Simulation summary

[optB88-vdW//rev-vdW-DF2] splitting of chemisorbed MoO2Br2 into adsorbed MoOBr2 and an oxygen adatom on Si-terminated Mo3Si(110) (remark: this method puts whole depositions too far uphill): reaction energy with each species adsorbed separately = 0.08 eV
[RPBE//r2SCAN+rVV10] bare Ge(100), with buckled dimers (p(2×2)), etch step F2(g) → 2 F (each on 1 Ge) (F2 breaking its F-F bond), 1.28 nm² cell (remark: not checked against measurements): energy change on forming the product from the separated reactants = -6.69 eV